Q: What does LAK on r²SCAN geometries give for an O atom (bonded to 2 In and 2 Zn; 3.57 Å from the defect) at interstitial H (charge +1; as a hydroxyl; nearest metals Zn at 2.3 Å, Zn at 2.4 Å, Zn at 2.8 Å, Zn at 2.8 Å and Zn at 2.8 Å) in amorphous indium-zinc oxide (1:5 In:Zn) (remark: such values missed their lab check; a learned potential made the glass)?
A: The quadrupole coupling C_Q of ¹⁷O is 1.76 MHz.

Task: estimate the LAK on r²SCAN geometries result for an O atom (bonded to 2 In and 1 Ga; 3.46 Å from the defect) at an O vacancy with one H 2.4 Å away (charge -1; as H on metal; the missing O was bonded to 2 In, 1 Ga and 1 Zn; the metals nearest to the vacant site are In at 1.5 Å, In at 1.8 Å, Zn at 2.6 Å, Ga at 2.9 Å and Zn at 3.7 Å) in amorphous In-Ga-Zn oxide (In:Ga:Zn = 5:1:3) (remark: such values missed their lab check; a learned potential made the glass; it may ionize in a larger cell; metals trap two of the electrons, and in HSE06 such forms are almost never as stable as charge +1).
Answer: quadrupole coupling C_Q of ¹⁷O 5.19 MHz

Task: estimate the r2SCAN result for an O atom (bonded to 3 In and 1 Ga; 2.94 Å from the defect) at an O vacancy with one H 2.6 Å away (charge -1; as H on metal; the missing O was bonded to 3 In and 1 Ga; the metals nearest to the vacant site are In at 1.7 Å, Ga at 2.2 Å, In at 2.2 Å, Ga at 2.5 Å and Ga at 3.5 Å) in amorphous indium-gallium oxide (2:1 In:Ga) (remark: such values missed their lab check; a learned potential made the glass; metals trap two of the electrons, and in HSE06 such forms are almost never as stable as charge +1).
Answer: quadrupole coupling C_Q of ¹⁷O 2.88 MHz and field-gradient asymmetry η 0.20

Task: estimate the LAK on r²SCAN geometries result for an O atom (bonded to 3 In at 2.05 to 2.13 Å) in amorphous indium-gallium oxide (1:1 In:Ga) (pristine, quenched model 7) (remark: such values missed their lab check; a learned potential made the glass).
Answer: quadrupole coupling C_Q of ¹⁷O 4.64 MHz

Task: estimate the LAK on r²SCAN geometries result for an O atom (bonded to 4 In; 3.81 Å from the defect) at interstitial H (charge -1; as H on metal; nearest metals In at 1.8 Å, In at 2.8 Å, Zn at 2.9 Å, Ga at 3.2 Å and In at 3.2 Å) in amorphous phase of In-Ga-Zn-O with 10:1:1 cation stoichiometry (remark: such values missed their lab check; a learned potential made the glass; usually not the lowest form at this charge; includes a lasting rearrangement of the glass).
Answer: quadrupole coupling C_Q of ¹⁷O 1.66 MHz

Task: estimate the HSE06 on r²SCAN geometries result for an O atom (bonded to 4 In; 2.99 Å from the defect) at an O vacancy (charge +2; the missing O was bonded to 4 In and 1 Zn; nearest metals Zn at 2.3 Å, In at 2.4 Å, In at 2.4 Å, In at 2.5 Å and In at 2.8 Å) in amorphous indium-zinc oxide (2:1 In:Zn) (remark: such values missed their lab check; a learned potential made the glass; includes a lasting rearrangement of the glass).
Answer: quadrupole coupling C_Q of ¹⁷O 3.67 MHz

Q: What does r²SCAN with semicore states give for an O atom (bonded to 3 Ga at 1.89 to 2.04 Å) in amorphous gallium-zinc oxide (5:1 Ga:Zn) (pristine, quenched model 7) (remark: such values missed their lab check; a learned potential made the glass)?
A: The quadrupole coupling C_Q of ¹⁷O is 6.22 MHz.

Task: estimate the r2SCAN result for an O atom (bonded to 1 In and 2 Ga; 3.61 Å from the defect) (the lower in coupling of 2 such) at an O vacancy with one H 2.7 Å away (charge -1; as H on metal; the missing O was bonded to 1 In and 2 Ga; the metals nearest to the vacant site are Ga at 0.8 Å, In at 2.3 Å, Ga at 2.8 Å, Ga at 3.2 Å and Ga at 3.5 Å) in amorphous indium-gallium oxide (1:2 In:Ga) (remark: such values missed their lab check; a learned potential made the glass; metals trap two of the electrons, and in HSE06 such forms are almost never as stable as charge +1).
Answer: quadrupole coupling C_Q of ¹⁷O -2.15 MHz and field-gradient asymmetry η 0.59

Q: What does r²SCAN with semicore states give for an O atom (bonded to 2 In and 2 Zn at 1.95 to 2.21 Å) in amorphous indium-zinc oxide (1:3 In:Zn) (pristine, quenched model 5) (remark: such values missed their lab check; a learned potential made the glass)?
A: The quadrupole coupling C_Q of ¹⁷O is 2.32 MHz.

Task: estimate the r2SCAN result for an O atom (bonded to 2 In, 1 Ga and 1 Zn; 3.79 Å from the defect) at an O vacancy (charge 0; the missing O was bonded to 2 Ga; nearest metals Ga at 1.7 Å, Ga at 1.7 Å, Zn at 2.7 Å, Ga at 2.9 Å and Zn at 3.1 Å) in amorphous In-Ga-Zn oxide (In:Ga:Zn = 1:4:1) (remark: such values missed their lab check; a learned potential made the glass).
Answer: quadrupole coupling C_Q of ¹⁷O -2.40 MHz and field-gradient asymmetry η 0.62

Q: What does HSE06 on r²SCAN geometries give for an O atom (bonded to 2 In, 1 Ga and 1 Zn; 3.33 Å from the defect) at an O vacancy with one H 3.4 Å away (charge -1; as H on metal; the missing O was bonded to 3 In and 1 Zn; the metals nearest to the vacant site are Ga at 1.6 Å, In at 1.7 Å, In at 2.4 Å, Zn at 3.0 Å and In at 3.6 Å) in amorphous In-Ga-Zn oxide (In:Ga:Zn = 2:1:1) (remark: such values missed their lab check; a learned potential made the glass; metals trap two of the electrons, and in HSE06 such forms are almost never as stable as charge +1)?
A: The quadrupole coupling C_Q of ¹⁷O is -1.29 MHz.

Task: estimate the HSE06 on r²SCAN geometries result for an O atom (bonded to 1 In, 1 Ga and 1 Zn; 3.28 Å from the defect) at an O vacancy holding one H (charge -1; as H on metal; the missing O was bonded to 1 In, 1 Ga and 2 Zn; nearest metals Ga at 2.0 Å, Zn at 2.1 Å, Zn at 2.1 Å, In at 2.5 Å and Ga at 3.3 Å) in amorphous phase of In-Ga-Zn-O with 3:1:2 cation stoichiometry (remark: such values missed their lab check; a learned potential made the glass; it may ionize in a larger cell; metals trap two of the electrons, and in HSE06 such forms are almost never as stable as charge +1).
Answer: quadrupole coupling C_Q of ¹⁷O 3.55 MHz